First-principles data

RhPtGe in F-43m, (110) facet, 6.1 Å film
functional: r2SCAN+SOC
work function: 5.2 eV

MgScPt, slab model of the (001) surface, about 8 Å thick (on the ordered crystal's own axes)
functional: DFT (PBEsol)
density of states within about 0.2 eV of the Fermi level: 0.697 states/eV per atom

AlB3As4 in R3m, (11-20) facet, 7.0 Å film
functional: r2SCAN meta-GGA
mean distance to the nearest neighbour: 2.082 Å
distance between the film's outermost nuclei: 6.592 Å
shortest distance between two atoms: 1.996 Å

Ca3Ti5SbO12 in P1, far pair
functional: r2SCAN meta-GGA
density of states within about 0.4 eV of the Fermi level: 0.347 states/eV per atom
interaction energy of the pair (negative for attraction): -0.780 eV

Y5Au4Al in P4/mmm
functional: PET-OMat-S (machine-learned potential)
elastic constant C44: 33.64 GPa
Poisson's ratio (Hill average): 0.340
longitudinal speed of sound in a polycrystal: 3.557 km/s
transverse speed of sound in a polycrystal: 1.752 km/s
elastic Debye temperature: 204.7 K

Pb4Cd2Se5Te in P-3m1
functional: r2SCAN meta-GGA
hole mass (harmonic mean over directions): 0.236 m_e

MoPt2Cu in P4/mmm, (110) facet, 7.8 Å film
functional: r2SCAN meta-GGA
surface energy: 2.5 J/m²

Co2Sn3 in P6_3/mmc, (0001) facet, 12.6 Å film
functional: HSE06 hybrid DFT
density of states within about 0.2 eV of the Fermi level: 0.367 states/eV per atom

Ti3Ni4Ge2Si2 in Immm
functional: DFT (PBEsol)
density of states within about 0.4 eV of the Fermi level: 0.560 states/eV per atom

Pt3CuAl2 in P4/mmm, point defect Zn_Cu, 1 in 4
functional: BEEF-vdW
density of states within about 0.4 eV of the Fermi level: 0.313 states/eV per atom

InGa3N2Sb2 in C2
functional: r2SCAN meta-GGA
lattice constant a: 11.63 Å
lattice constant b: 5.392 Å
lattice constant c: 5.539 Å

AuCu5 in Cmmm, (100) surface, 7.3 Å film
functional: r2SCAN+SOC
remark: doubtful: the k-mesh, or the interpolation on it, may be too coarse
density of states within about 0.2 eV of the Fermi level: 0.410 states/eV per atom

Pb3CdSSe3 in Cm, (010) facet, 8.4 Å film
functional: r2SCAN meta-GGA
surface energy: 0.3 J/m²

orthorhombic LuFeO3 in Pnma, (001) surface, 10.1 Å film
functional: DFT (PBEsol)
magnetic moment: 0.6 μB per atom

V2O5 in Fdd2, neutral O vacancy (site 3 of 3), 28-atom cell
functional: r2SCAN meta-GGA
calculated widest gap near the Fermi level: 2.066 eV
calculated gap between filled and empty levels: 0.115 eV
measured: undoped V2O5 (Pmmn): band gap = 2.23 eV

LiNbO3-type magnesium metatitanate, point defect Ge_Mg, 1 in 8
functional: TM
remark: doubtful: it includes the strain energy of another functional's geometry
substitution energy: 4.6 eV